Calculations on Li and Ta co-doped wurtzite GaN (16.7% and 16.7% of cation sites, respectively) (stress-free, one quasi-random Ga32Li8Ta8N48 cell, single domain) with r2SCAN+rVV10 yield a clamped-ion elastic stiffness C33 of 397 GPa.